Simulation summary

Formula & System & Functional & Remark & Surface density of contacts between the film's Sc and the electrode's Nb [per nm²] & Closest Sc(film)···Nb(electrode) contact [angstrom] & Average Sc(film)–Nb(electrode) contact distance [angstrom] \\
\hline
short-circuited Pt(111)/wurtzite Al0.67Sc0.33N(0001)/Pt(111) capacitor & 8 cation planes thick, ordered alloy with zigzag chains of the rarer cation, fcc Pt strained to fit the film, abrupt single-domain model, with Nb in place of the metal of the electrode's first plane at its top interface, polarized away from the top interface, at the interface that the polarization points away from & r2SCAN+rVV10 & not checked against measurements; an electrode reconstructed & 14.5 & 2.78 & 3.26 \\